First-principles data

K3Cd2SbO6 (C2/m) by PBEsol, with the gap widened to HSE06's → high-frequency dielectric constant with the band gap corrected to the HSE06 value 3.4, total (electronic + ionic) dielectric constant with the gap shifted to that of HSE06 10.8
ScInN2 (P-4m2) by PBEsol, with the gap widened to HSE06's → high-frequency dielectric constant with the band gap corrected to the HSE06 value 6.0, total (electronic + ionic) dielectric constant with the gap shifted to that of HSE06 11.6
chalcopyrite cadmium silicon diphosphide by PBEsol, with the gap widened to HSE06's → high-frequency dielectric constant with the band gap corrected to the HSE06 value 9.5, total (electronic + ionic) dielectric constant with the gap shifted to that of HSE06 12.0
AgZn2AlO4 (I-42m) by PBEsol, with the gap widened to HSE06's → high-frequency dielectric constant with the band gap corrected to the HSE06 value 4.0, total (electronic + ionic) dielectric constant with the gap shifted to that of HSE06 9.4
RbTl2NbO4 (Imm2) by PBEsol, with the gap widened to HSE06's → high-frequency dielectric constant with the band gap corrected to the HSE06 value 3.6, total (electronic + ionic) dielectric constant with the gap shifted to that of HSE06 11.4
Ca2CdP2 (Cmc2_1) by PBEsol, with the gap widened to HSE06's → high-frequency dielectric constant with the band gap corrected to the HSE06 value 8.2, total (electronic + ionic) dielectric constant with the gap shifted to that of HSE06 17.4
Ag2GaAlSe4 (I-4) by PBEsol, with the gap widened to HSE06's → high-frequency dielectric constant with the band gap corrected to the HSE06 value 6.6, total (electronic + ionic) dielectric constant with the gap shifted to that of HSE06 9.3
Ca3SnTe4 (P4/mmm) by PBEsol, with the gap widened to HSE06's → high-frequency dielectric constant with the band gap corrected to the HSE06 value 13.0, total (electronic + ionic) dielectric constant with the gap shifted to that of HSE06 321.9
dysprosium orthogallate (Pnma) by PBEsol, with the gap widened to HSE06's (remark: 4f levels left out) → high-frequency dielectric constant with the band gap corrected to the HSE06 value 4.1, total (electronic + ionic) dielectric constant with the gap shifted to that of HSE06 22.6
CuMg2AlSe4 (I-42m) by PBEsol, with the gap widened to HSE06's → high-frequency dielectric constant with the band gap corrected to the HSE06 value 5.1, total (electronic + ionic) dielectric constant with the gap shifted to that of HSE06 7.4
wolframite-type magnesium wolframate (P2/c), carriers: holes by PBEsol, with the gap widened to HSE06's → high-frequency dielectric constant with the band gap corrected to the HSE06 value 3.9, total (electronic + ionic) dielectric constant with the gap shifted to that of HSE06 13.4
ottemannite ditin trisulfide (Pnma) by PBEsol, with the gap widened to HSE06's → high-frequency dielectric constant with the band gap corrected to the HSE06 value 10.1, total (electronic + ionic) dielectric constant with the gap shifted to that of HSE06 22.2
SnGe2O6 (P42/mnm), carriers: electrons by PBEsol, with the gap widened to HSE06's → high-frequency dielectric constant with the band gap corrected to the HSE06 value 4.0, total (electronic + ionic) dielectric constant with the gap shifted to that of HSE06 14.0
defect chalcopyrite cadmium selenogallate by PBEsol, with the gap widened to HSE06's → high-frequency dielectric constant with the band gap corrected to the HSE06 value 6.5, total (electronic + ionic) dielectric constant with the gap shifted to that of HSE06 9.7
CdGaAsS (R3m) by PBEsol, with the gap widened to HSE06's → high-frequency dielectric constant with the band gap corrected to the HSE06 value 9.0, total (electronic + ionic) dielectric constant with the gap shifted to that of HSE06 12.3
BaAgP (P6_3/mmc) by PBEsol, with the gap widened to HSE06's → high-frequency dielectric constant with the band gap corrected to the HSE06 value 15.0, total (electronic + ionic) dielectric constant with the gap shifted to that of HSE06 29.8
ilmenite sodium metaantimonate by PBEsol, with the gap widened to HSE06's → high-frequency dielectric constant with the band gap corrected to the HSE06 value 3.0, total (electronic + ionic) dielectric constant with the gap shifted to that of HSE06 7.4
Cd3BeSe4 (I-42m), carriers: holes by PBEsol, with the gap widened to HSE06's → high-frequency dielectric constant with the band gap corrected to the HSE06 value 6.2, total (electronic + ionic) dielectric constant with the gap shifted to that of HSE06 9.9
Ga2AlN3 (Cmc2_1), carriers: holes by PBEsol, with the gap widened to HSE06's → high-frequency dielectric constant with the band gap corrected to the HSE06 value 4.7, total (electronic + ionic) dielectric constant with the gap shifted to that of HSE06 9.2
CdSiAsP (Cc), carriers: holes by PBEsol, with the gap widened to HSE06's → high-frequency dielectric constant with the band gap corrected to the HSE06 value 10.5, total (electronic + ionic) dielectric constant with the gap shifted to that of HSE06 13.1
MgCdGe2P4 (I-4) by PBEsol, with the gap widened to HSE06's → high-frequency dielectric constant with the band gap corrected to the HSE06 value 9.2, total (electronic + ionic) dielectric constant with the gap shifted to that of HSE06 11.5
CuAlTe2 (I-42d) by PBEsol, with the gap widened to HSE06's → high-frequency dielectric constant with the band gap corrected to the HSE06 value 8.0, total (electronic + ionic) dielectric constant with the gap shifted to that of HSE06 9.5
beryllium telluride (F-43m) by PBEsol, with the gap widened to HSE06's → high-frequency dielectric constant with the band gap corrected to the HSE06 value 6.7, total (electronic + ionic) dielectric constant with the gap shifted to that of HSE06 7.9
ferroelectric lithium metaniobate (R3c) by PBEsol, with the gap widened to HSE06's → high-frequency dielectric constant with the band gap corrected to the HSE06 value 4.6, total (electronic + ionic) dielectric constant with the gap shifted to that of HSE06 30.9
inverse spinel magnesium thioindate (Imma), carriers: holes by PBEsol, with the gap widened to HSE06's → high-frequency dielectric constant with the band gap corrected to the HSE06 value 6.2, total (electronic + ionic) dielectric constant with the gap shifted to that of HSE06 13.0
2H-tungsten(IV) sulfide (P6_3/mmc) by PBEsol, with the gap widened to HSE06's → high-frequency dielectric constant with the band gap corrected to the HSE06 value 10.1, total (electronic + ionic) dielectric constant with the gap shifted to that of HSE06 10.2
Al2TeS2 (I4_1md) by PBEsol, with the gap widened to HSE06's → high-frequency dielectric constant with the band gap corrected to the HSE06 value 5.1, total (electronic + ionic) dielectric constant with the gap shifted to that of HSE06 7.5
BaO3 (Aea2) by PBEsol, with the gap widened to HSE06's → high-frequency dielectric constant with the band gap corrected to the HSE06 value 2.8, total (electronic + ionic) dielectric constant with the gap shifted to that of HSE06 10.0
SrCa3O4 (Cmmm), carriers: electrons by PBEsol, with the gap widened to HSE06's → high-frequency dielectric constant with the band gap corrected to the HSE06 value 3.4, total (electronic + ionic) dielectric constant with the gap shifted to that of HSE06 19.6
CaHgO2 (R-3m) by PBEsol, with the gap widened to HSE06's → high-frequency dielectric constant with the band gap corrected to the HSE06 value 3.8, total (electronic + ionic) dielectric constant with the gap shifted to that of HSE06 7.5
Ag2HgSiSeS3 (Cm) by PBEsol, with the gap widened to HSE06's → high-frequency dielectric constant with the band gap corrected to the HSE06 value 6.9, total (electronic + ionic) dielectric constant with the gap shifted to that of HSE06 13.2